DFT results

Formula, Case, Functional, Remark, Result
Ga vacancy with added 2 H near the interface of Al2O3 on GaN(0001), "0.8 Å into the GaN from interface 1, the Ga face, (0001), of GaN against Al2O3", DFT-r2SCAN, one site in one model; one charge is only metastable; includes a wider rearrangement of the stack; the same calculation in HSE06 missed its lab check, thermodynamic charge transition level ε(+5/+4) referenced to the GaN valence band maximum -0.06 eV
N vacancy close to the Si3N4/GaN interface for the two polar orientations of GaN, "1.4 Å into the GaN from interface 1, the Ga face, (0001), of GaN against Si3N4, at a site bonded to 4 Ga", DFT-HSE06, one site in one model; a lower state of another sort isn't counted; this method missed its lab check, "thermodynamic charge transition level ε(0/-1) referenced to the GaN valence band maximum 3.20 eV; E_CBM(GaN) − ε(0/-1) 0.01 eV; trap energy ET − EV for the 0/-1 transition, with respect to the a-Si3N4 valence band 2.66 eV; depth of the (0/-1) defect level below the conduction band edge of amorphous Si3N4 1.78 eV"
V_N–F complex near the SiO2/GaN(1-100) interface, 0.5 Å into the GaN from interface 1, DFT-r2SCAN, one site in one model; a metastable level in HSE06; the same calculation in HSE06 missed its lab check, thermodynamic charge transition level ε(+2/+1) referenced to the GaN valence band maximum 1.27 eV; thermodynamic charge transition level ε(+1/0) referenced to the GaN valence band maximum 1.07 eV
N vacancy with 2 F atoms added near the interface between HfO2 and GaN(0001), "1.5 Å into the GaN from interface 1, the Ga face, (0001), of GaN against HfO2", DFT-r2SCAN, one site in one model; one charge is only metastable; includes a wider rearrangement of the stack; the same calculation in HSE06 missed its lab check, thermodynamic charge transition level ε(+1/0) referenced to the GaN valence band maximum 3.35 eV; thermodynamic charge transition level ε(+1/-1) referenced to the GaN valence band maximum 2.80 eV
an N vacancy with added 2 H near the interface of Al2SiO5 on GaN(0001), "1.5 Å into the GaN from interface 1, the Ga face, (0001), of GaN against Al2SiO5", HISS, one site in one model; a metastable level in HSE06; includes a wider rearrangement of the stack; its depth differs with its charge; the same calculation in HSE06 missed its lab check, thermodynamic charge transition level ε(+2/+1) referenced to the GaN valence band maximum 1.46 eV